Computed values

Formula, Space group, Case, Functional, Remark, Result
an adlayer of atomic N on Ir(100), -, 1.19 nm² cell, rev-vdW-DF2, the surface itself rearranges, surface work function at 13.4 adsorbates/nm² 6.28 eV; Bader net charge per adsorbed species (mean) at 13.4/nm² -0.70 e
wurtzite GaN, P6₃mc, "oxygen–lithium defect pair (O(N)–Li(Ga)), net spin 2 μB at charge +1 and 1 μB at charge 0", HSE06, from an extrapolated curve; such values missed their lab check, "Franck–Condon relaxation energy in charge state +1 after a vertical transition from charge state 0 0.57 eV; S (q = +1, from the q = 0 geometry) 14"
Cu, Fm3̄m, "substitutional Zr-S pair (both on Cu sites), 108-site supercell, 2.56 Å apart, on lattice sites 2.53 Å apart, sharing no host neighbours", PBEsol on rescaled r²SCAN geometries, the same calculation in r2SCAN missed its lab check on indium's pairs in Cu and Ag, pair binding energy (positive when binding is favorable) 0.466 eV
"Si(100)-(2×1), with one F on each dimer atom", -, "C atom (in C2H4; bonded to 2 H and C, and to Si of the surface; one of 2 alike) of reacted C2H4 (inserted into a surface Si-Si bond), coverage 0.85 per nm²", HSE06 ΔSCF on r²SCAN+rVV10 geometries, other products may be lower, "E_B(C 1s) (adsorbate-free surface E_vac = 0, calibrated to one experimental line) 290.52 eV"
fluorinated m-HfO₂(1̄11) slab with 18.3 F atoms per nm² of surface, -, "surface F atom (bonded to Hf; 0.5 Å below the adsorbate-free surface's top heavy atom) beside reacted AlHMe2 (split into CH3Al (on F) and CH4 (with no bond to the surface)), coverage 0.76 per nm²", PBEsol ΔSCF on r²SCAN+rVV10 geometries, "its lab check passed, but had no case like this; the surface is metastable, as it has a lower form; other products may be lower", "E_B(F 1s) (adsorbate-free surface E_vac = 0, calibrated to one experimental line) 691.15 eV"
"bare cubic TaN(100), distorted", -, "Cl atom (bonded to B, and to Ta of the surface; one of 2 alike) of intact adsorbed BCl3, coverage 0.65 per nm²", r²SCAN+rVV10, "the thin slab distorts; the surface is metastable, as it has a lower form; a bond of the surface opens", d(Cl–B) 1.96 Å; adsorbate–surface Cl–Ta bond length 2.60 Å; height relative to the topmost heavy atom of the surface before adsorption 2.0 Å
amorphous In-Ga-Zn oxide (In:Ga:Zn = 4:2:3), -, "O atom (bonded to 1 In, 1 Ga and 2 Zn; 3.27 Å from the defect) at an O vacancy (charge +2; the missing O was bonded to 1 In, 1 Ga and 1 Zn; nearest metals In at 2.3 Å, Zn at 2.7 Å, Zn at 2.7 Å, Ga at 3.2 Å and Ga at 3.4 Å)", r²SCAN, "not checked against measurements; a learned potential made the glass; includes a lasting rearrangement of the glass; without the cell's charged background, about 0.2 eV higher per unit of positive charge; with the core hole its sign may differ", "O 1s binding energy shift without final-state effects, relative to the O average in the defect-free film 0.26 eV; initial-state chemical shift of the O 1s XPS binding energy from the same atom's defect-free value -0.10 eV"
"PtSSe monolayer (S-Pt-Se from the bottom) on PtSe₂, the upper layer displaced by 1/6 of the long diagonal of the cell relative to AbC CbA stacking", -, "sites lettered from the bottom, anions in capitals, strained to a common lattice, AbC AcB is at 1/3", r²SCAN+rVV10, not checked against measurements, relative energy ΔE (reference: AbC AcB stacking) 72.33 meV per unit cell; vertical distance between the nearest atomic planes of adjacent layers 3.424 Å; potential step (top vacuum minus bottom vacuum) 605.7 mV
interstitial O near the interface of amorphous ZrO2 on amorphous Al2O3, -, "5.3 Å into the amorphous ZrO2 from interface 1, bonded to 3 Zr at charge +2, bonded to 3 Zr at charge -2, Fermi level at the VBM of amorphous ZrO2, against O2 molecules", r²SCAN, one site in one model; the defect moves or rebonds away from this site; not converged with the cell's size; its depth differs with its charge; not checked against measurements, formation energy (q = +2) 0.08 eV
amorphous oxide with a metal composition of In:Ga:Zn = 1:4:1, -, "O atom (bonded to 3 Ga; 2.96 Å from the defect) at an O vacancy (charge 0; the missing O was bonded to 3 Ga; nearest metals Ga at 1.4 Å, Ga at 1.7 Å, Ga at 2.4 Å, Ga at 3.5 Å and In at 3.6 Å)", HSE06 on r²SCAN geometries, such values missed their lab check; a learned potential made the glass, C_Q(¹⁷O) 5.22 MHz
P diffusion along the coincidence interface between Ru (0001) and the N-terminated (111) face of TiN, -, "matched at 16:13 surface cells, rotated by 13.9°, TiN strained by 0.3% and 0.3%", RPBE, the same calculation in r2SCAN missed its lab check; an idealized interface, "[21̄1̄0] diffusion activation energy, migration plus any defect formation 2.05 eV; [011̄0] diffusion activation energy, migration plus any defect formation 2.05 eV; activation energy in the easiest direction minus the bulk value -1.31 eV; activation energy in the easiest direction minus the bulk value, plus the segregation energy -2.13 eV"
"substitutional hafnium (Hf_Al) near the interface in an amorphous HfO₂-on-Al₂O₃ stack, both layers amorphous", -, "1.1 Å into the amorphous Al2O3 from interface 1, at a site bonded to 5 O", HISS, one site in one model; the glass itself may hold the carrier; not converged with the cell's size; the same calculation in HSE06 missed its lab check, (+1/-1) charge transition level above the a-HfO₂ VBM 5.52 eV
N₃Nb₄, I4/mmm, "manganese substituting for nitrogen, the lowest of the inequivalent sites", PBEsol on r²SCAN geometries, not checked against measurements, "heat of solution of manganese (references: bulk Mn, N₂) 6.28 eV"
(101) surface of α-cristobalite SiO₂ with a single-silanol density of 4.9 nm⁻², -, "N atom (in a molecule with no bond to the surface; bonded to 2 C and Si; accepting an H bond from O) of intact adsorbed SiH3(NMe2), coverage 0.61 per nm²", r²SCAN ΔSCF on r²SCAN+rVV10 geometries, "its lab check passed, but had no case like this", "E_B(N 1s) (adsorbate-free surface E_vac = 0, calibrated to one experimental line) 404.77 eV"
InP, F-43m, "Ga on In's site at the In core of the 30° Shockley partial, Burgers vector 1/6⟨112⟩, line along ⟨110⟩, glide plane (111), core structure: glide set, with its core atoms paired along the line, one defect per 16.7 Å of line", HSE06 on r²SCAN geometries, the same calculation in r2SCAN missed its lab check in Si, "defect–dislocation interaction energy, attraction counted as positive, Fermi energy 0.83 eV above the valence band edge 0.16 eV; defect–dislocation interaction energy, attraction counted as positive, Fermi energy 1.33 eV above the valence band edge 0.14 eV"
"NH₃* → NH₂* + H* on N-precovered, Si-terminated NbSi₂(101̄2) (5.9 N/nm²)", -, 1.53 nm² cell, rev-vdW-DF2, "this method missed its lab check on clean surfaces' barriers; the surface itself rearranges; the layer rearranges into a lower form than its reference; an adsorbed state may be short-lived; the layer has a lower arrangement that the search missed; counts from the reactant's rearranged layer; the top may be too high, as its layer is in a higher form than the reactant's", "forward barrier E_a,fwd, referenced to the adsorbed reactant 1.12 eV"
V_O–2H complex near the a-SiO₂/β-Ga₂O₃(2̄01) interface, -, 1.0 Å into the β-Ga2O3 from interface 1, TASK, one site in one model; a metastable level in HSE06; the passivant doesn't stay bonded at the defect; the defect moves or rebonds away from this site; a nearby site is lower; a lower state of another sort isn't counted; includes a wider rearrangement of the stack; its depth differs with its charge; the same calculation in HSE06 missed its lab check, ε(+4/+3) above the β-Ga₂O₃ valence band maximum 1.53 eV
bare molybdenum (110) substrate, -, "band of the antisymmetric Si-F stretch of F bonded to Mo and Si (one mode per cell) at the reacting site before the step F* + SiF3* → SiF4 (earlier: SiF4 dissociates at its bond to F), 1.1 nm² cell", r²SCAN+rVV10, not checked against measurements, infrared band strength per cell for out-of-plane polarisation 4.5 km/mol
Rh(acac)(CO)₂_ad → Rh(CH₃C(O)CHC(CH₂)O)(CO)₂_ad + H_ad on rhodium (111) bearing 11.4 preadsorbed Al per nm², -, "1.57 nm² cell, acac: acetylacetonate", rev-vdW-DF2, this method missed its lab check on clean surfaces' barriers; the layer has a lower arrangement that the search missed; the surface itself rearranges; the search may have missed a lower arrangement of the layer; it binds differently on the clean surface; further bonds break past the saddle, difference in gas-referenced transition-state energy between the covered and clean surfaces (covered − clean) 0.06 eV
bare bixbyite In2O3(111), -, "etch step *InCl + HCl(g) → *InCl-Cl + H (on 1 O) (HCl splitting its H-Cl bond; once the site has reacted with 1 HCl), 1.78 nm² cell", HSE06-D3(BJ)//r²SCAN+rVV10, not checked against measurements; other bonds change too; the product isn't quite the equation's, reaction energy ΔE_r (product relative to isolated reactants) -1.35 eV
Sb-for-Bi substitution in a freestanding monolayer of BiOCl, -, -, dielectric-dependent range-separated hybrid r²SCAN, one charge is never the lowest in HSE06 (negative U); such values missed their lab check, (+2/+1) charge transition level above the VBM 2.02 eV; (+2/+1) charge transition level below the CBM 2.91 eV; ε(+2/+1) − E_vac -6.79 eV; (+1/0) charge transition level above the VBM 1.32 eV; (+1/0) charge transition level below the CBM 3.61 eV; ε(+1/0) − E_vac -7.48 eV
"AlN(10-10), with one NH2 on each top Al and one H on each top N", -, "etch step *Al + *NH + HCl(g) + H2O(g) → *Al-Cl + *NH-H + H2O(g) (HCl splitting its H-Cl bond over Al and NH, with H2O as the proton's relay), 0.93 nm² cell", r²SCAN+rVV10, -, "vacuum-referenced highest occupied eigenvalue of the slab prior to the step -5.28 eV; lowest unoccupied level of the slab relative to the vacuum level before reaction -1.14 eV; E_HOMO − E_vac of the slab (after the step, any gaseous product desorbed) -5.57 eV; slab LUMO energy vs. vacuum after reaction, with any gas-phase product removed -1.67 eV"
CH₂CCHCCH* dissociation into CH₂CCHC* + CH* on ScSi(010) with a mixed Sc/Si termination (c < a < b), -, -, harmonic transition-state theory on rev-vdW-DF2, this method missed its lab check on barriers, "200 °C forward rate constant, log10(k/s⁻¹) 1.7; 300 °C forward rate constant, log10(k/s⁻¹) 3.7; 400 °C forward rate constant, log10(k/s⁻¹) 5.2; 300 °C reverse rate constant per site at unit coverages, log10(k/s⁻¹) 6.5; log10 γ at 300 °C, γ = reaction probability per gas-surface collision 0.0"
hydrolytic cleavage of the gallium–nitrogen bond of the GaN model compound Ga(OH)F(H₂O)-NHGa(OH)₂(H₂O) by H₃O⁺ in aqueous acid, -, "3 further explicit waters, etchant at 1 mol/L, hydrolysis", LC-ωPBE-D3(BJ)/SMD//B3LYP-D4, "this method missed its lab check; the change with temperature is unreliable; the metal has fewer neighbors than in many solids, so may react far more easily than its film; the metal may hold too few waters; ωB97M-V's barriers on metals are below measured ones; forms with a further bridge, which can be much lower, were left out", log10(k_Eyring/s⁻¹) per bond at 80 °C with 1 mol/L etchant 2.9; log10(k_Eyring/s⁻¹) per bond at 160 °C with 1 mol/L etchant 2.8